First-principles data

| Formula | Symmetry | Method | Result |
|---|---|---|---|
| Ni8Pt2Ge | C2/m | r2SCAN | field gradient Vzz (Ge) -1.19 ×10²¹ V/m²; field gradient's asymmetry (Ge) 0.11; quadrupole coupling size (Ge) 5.65 MHz; highest NQR line (Ge) 0.940 MHz |
| Na₂GaAs₂ | C2/m, no. 12 | r2SCAN | field gradient Vzz (Ga) -1.10 ×10²¹ V/m²; field gradient's asymmetry (Ga) 0.01; quadrupole coupling size (Ga) 4.54 MHz; highest NQR line (Ga) 2.27 MHz |
| C₁₁H₁₃BrO | P2₁, no. 4 | r2SCAN+rVV10 | field gradient Vzz (O) -17.1 ×10²¹ V/m²; field gradient's asymmetry (O) 0.84; quadrupole coupling size (O) 10.6 MHz; highest NQR line (O) 2.87 MHz; field gradient Vzz (Br) 72.5 ×10²¹ V/m²; field gradient's asymmetry (Br) 0.10 |
| Ca₂Rh₄GeP₃ | P4̄m2, no. 115 | r2SCAN | field gradient Vzz (Ca) 0.94 ×10²¹ V/m²; field gradient's asymmetry (Ca) 0.70; quadrupole coupling size (Ca) 0.924 MHz; highest NQR line (Ca) 0.188 MHz; field gradient Vzz (Ge) -11.9 ×10²¹ V/m²; field gradient's asymmetry (Ge) 0.00 |
| LaGa3Ge | Cmcm | r2SCAN | field gradient Vzz (La) 5.42 ×10²¹ V/m²; field gradient's asymmetry (La) 0.77; quadrupole coupling size (La) 27.0 MHz; highest NQR line (La) 5.42 MHz; field gradient Vzz (Ge) -8.16 ×10²¹ V/m²; field gradient's asymmetry (Ge) 0.96 |
| NaCeVO₅ | C2/c, no. 15 | r2SCAN | field gradient Vzz (Na) -1.43 ×10²¹ V/m²; field gradient's asymmetry (Na) 0.92; quadrupole coupling size (Na) 3.59 MHz; highest NQR line (Na) 2.04 MHz; field gradient Vzz (Ce) -15.2 ×10²¹ V/m²; field gradient's asymmetry (Ce) 0.47 |
| Pr₂MoC₂ | P4₂/mnm, no. 136 | r2SCAN | field gradient Vzz (Mo) -7.81 ×10²¹ V/m²; field gradient's asymmetry (Mo) 0.61; quadrupole coupling size (Mo) 4.16 MHz; highest NQR line (Mo) 1.17 MHz |
| ThPd₂Si₂ | I4/mmm, no. 139 | r2SCAN | field gradient Vzz (Pd) -0.17 ×10²¹ V/m²; field gradient's asymmetry (Pd) 0.00; quadrupole coupling size (Pd) 2.77 MHz; highest NQR line (Pd) 0.830 MHz; field gradient Vzz (Si) 1.30 ×10²¹ V/m²; field gradient's asymmetry (Si) 0.00 |
| Na₂CeSn₃Se₆ | C2/m, no. 12 | r2SCAN+rVV10 | field gradient Vzz (Na) -0.178 ×10²¹ V/m²; field gradient's asymmetry (Na) 0.12; quadrupole coupling size (Na) 0.448 MHz; highest NQR line (Na) 0.225 MHz |
| Zr₂Co₂Ag | P4/mbm, no. 127 | r2SCAN | field gradient Vzz (Zr) 6.15 ×10²¹ V/m²; field gradient's asymmetry (Zr) 0.47; quadrupole coupling size (Zr) 26.2 MHz; highest NQR line (Zr) 7.55 MHz; field gradient Vzz (Co) -2.79 ×10²¹ V/m²; field gradient's asymmetry (Co) 0.82 |
| Sc₈SiTe₄Se₃ | R3̄m, no. 166 | r2SCAN | field gradient Vzz (Si) 0.24 ×10²¹ V/m²; field gradient's asymmetry (Si) 0.00; field gradient Vzz (Se) -1.79 ×10²¹ V/m²; field gradient's asymmetry (Se) 0.74 |
| Tl2NpI2Cl4 | I4/mmm | r2SCAN+U | field gradient Vzz (Tl) 10.2 ×10²¹ V/m²; field gradient's asymmetry (Tl) 0.00; field gradient Vzz (I) 4.05 ×10²¹ V/m²; field gradient's asymmetry (I) 0.00; quadrupole coupling size (I) 67.4 MHz; highest NQR line (I) 20.2 MHz |
| Sc₄PS₂ | Cmcm, no. 63 | r2SCAN | field gradient Vzz (P) 4.34 ×10²¹ V/m²; field gradient's asymmetry (P) 0.54; field gradient Vzz (S) -1.05 ×10²¹ V/m²; field gradient's asymmetry (S) 0.04; quadrupole coupling size (S) 1.75 MHz; highest NQR line (S) 0.877 MHz |
| BaPtCl4 | I-4m2 | r2SCAN+rVV10 | field gradient Vzz (Ba) -3.61 ×10²¹ V/m²; field gradient's asymmetry (Ba) 0.00; quadrupole coupling size (Ba) 20.6 MHz; highest NQR line (Ba) 10.3 MHz; field gradient Vzz (Cl) 19.5 ×10²¹ V/m²; field gradient's asymmetry (Cl) 0.39 |
| NaAmW2O8 | I-4 | r2SCAN | field gradient Vzz (Na) -0.33 ×10²¹ V/m²; field gradient's asymmetry (Na) 0.00; quadrupole coupling size (Na) 0.821 MHz; highest NQR line (Na) 0.411 MHz |
| Cs₂CeI₄Br₂ | C2/m, no. 12 | r2SCAN+rVV10 | field gradient Vzz (Cs) -1.46 ×10²¹ V/m²; field gradient's asymmetry (Cs) 0.25; quadrupole coupling size (Cs) 0.121 MHz; highest NQR line (Cs) 0.026 MHz; field gradient Vzz (Ce) -6.89 ×10²¹ V/m²; field gradient's asymmetry (Ce) 0.29 |
| Ca4Cu | Pm-3m | r2SCAN | field gradient Vzz (Cu) 0.00 ×10²¹ V/m² |
| KNH₂SO₃ | Pbcm, no. 57 | r2SCAN | field gradient Vzz (K) -0.60 ×10²¹ V/m²; field gradient's asymmetry (K) 0.05; quadrupole coupling size (K) 0.879 MHz; highest NQR line (K) 0.440 MHz; field gradient Vzz (N) -8.58 ×10²¹ V/m²; field gradient's asymmetry (N) 0.36 |
| TlCaPS4 | P21/m | r2SCAN+rVV10 | field gradient Vzz (P) -0.44 ×10²¹ V/m²; field gradient's asymmetry (P) 0.20 |
| Sc₃RhSi₃ | Pnma, no. 62 | r2SCAN | field gradient Vzz (Rh) -1.26 ×10²¹ V/m²; field gradient's asymmetry (Rh) 1 |
| BaMoCoP₂ | I4̄m2, no. 119 | r2SCAN | field gradient Vzz (Ba) -11.6 ×10²¹ V/m²; field gradient's asymmetry (Ba) 0.01; quadrupole coupling size (Ba) 66.5 MHz; highest NQR line (Ba) 33.2 MHz; field gradient Vzz (Mo) 4.33 ×10²¹ V/m²; field gradient's asymmetry (Mo) 0.01 |
| Sr₂Pd₂Al₃ | C2/m, no. 12 | r2SCAN | field gradient Vzz (Sr) -9.53 ×10²¹ V/m²; field gradient's asymmetry (Sr) 0.60; quadrupole coupling size (Sr) 70.3 MHz; highest NQR line (Sr) 11.4 MHz; field gradient Vzz (Pd) 8.79 ×10²¹ V/m²; field gradient's asymmetry (Pd) 0.64 |
| Ti₂Ni₉Ga | P4/mmm, no. 123 | r2SCAN | field gradient Vzz (Ti) 0.27 ×10²¹ V/m²; field gradient's asymmetry (Ti) 0.00; quadrupole coupling size (Ti) 1.62 MHz; highest NQR line (Ti) 0.348 MHz; field gradient Vzz (Ga) 0.19 ×10²¹ V/m²; field gradient's asymmetry (Ga) 0.00 |
| TiCo₄Al₅ | P4/mmm, no. 123 | r2SCAN | field gradient Vzz (Ti) 2.53 ×10²¹ V/m²; field gradient's asymmetry (Ti) 0.24; quadrupole coupling size (Ti) 15.1 MHz; highest NQR line (Ti) 3.21 MHz |
| Sc₂Zn₂Sn | P4/mbm, no. 127 | r2SCAN | field gradient Vzz (Sc) -3.98 ×10²¹ V/m²; field gradient's asymmetry (Sc) 0.22; quadrupole coupling size (Sc) 21.2 MHz; highest NQR line (Sc) 4.51 MHz; field gradient Vzz (Zn) -6.07 ×10²¹ V/m²; field gradient's asymmetry (Zn) 0.91 |
| KLiTe | P4/nmm | r2SCAN+rVV10 | field gradient Vzz (K) 0.46 ×10²¹ V/m²; field gradient's asymmetry (K) 0.00; quadrupole coupling size (K) 0.676 MHz; highest NQR line (K) 0.338 MHz; field gradient Vzz (Li) 0.037 ×10²¹ V/m²; field gradient's asymmetry (Li) 0.00 |
| La2ON | R-3m | r2SCAN | field gradient Vzz (La) 0.83 ×10²¹ V/m²; field gradient's asymmetry (La) 0.00; quadrupole coupling size (La) 4.11 MHz; highest NQR line (La) 0.881 MHz; field gradient Vzz (O) -0.25 ×10²¹ V/m²; field gradient's asymmetry (O) 0.00 |
| ScHf₂Ni₂ | P4/mbm, no. 127 | r2SCAN | field gradient Vzz (Sc) 4.85 ×10²¹ V/m²; field gradient's asymmetry (Sc) 0.00; quadrupole coupling size (Sc) 25.8 MHz; highest NQR line (Sc) 5.52 MHz; field gradient Vzz (Hf) 13.2 ×10²¹ V/m²; field gradient's asymmetry (Hf) 0.14 |
| La₂ScP₃ | P3̄m1, no. 164 | r2SCAN | field gradient Vzz (La) -0.34 ×10²¹ V/m²; field gradient's asymmetry (La) 0.00; quadrupole coupling size (La) 1.69 MHz; highest NQR line (La) 0.362 MHz; field gradient Vzz (Sc) 0.20 ×10²¹ V/m²; field gradient's asymmetry (Sc) 0.00 |
| TaH | Cccm, no. 66 | r2SCAN | field gradient Vzz (Ta) 4.67 ×10²¹ V/m²; field gradient's asymmetry (Ta) 0.43; quadrupole coupling size (Ta) 358 MHz; highest NQR line (Ta) 75.3 MHz; field gradient Vzz (H) -0.40 ×10²¹ V/m²; field gradient's asymmetry (H) 0.20 |
| Sc2RhGe2 | P4/mbm | r2SCAN | field gradient Vzz (Ge) 8.45 ×10²¹ V/m²; field gradient's asymmetry (Ge) 0.72; quadrupole coupling size (Ge) 40.0 MHz; highest NQR line (Ge) 6.38 MHz |
| TlMg₂In₂Cl₇ | C2/m, no. 12 | r2SCAN+rVV10 | field gradient Vzz (Tl) 0.88 ×10²¹ V/m²; field gradient's asymmetry (Tl) 0.31; field gradient Vzz (Mg) -0.31 ×10²¹ V/m²; field gradient's asymmetry (Mg) 0.02; quadrupole coupling size (Mg) 1.50 MHz; highest NQR line (Mg) 0.451 MHz |